{"formula": "EuCrO4", "sg": "I41/amd", "case": "(110) surface, 5.2 Å film", "xc": "GGA-PBEsol", "mean nearest-neighbour distance [Å]": 1.772, "distance between the top and bottom atomic planes of the slab [Å]": 4.545, "shortest interatomic contact [Å]": 1.637}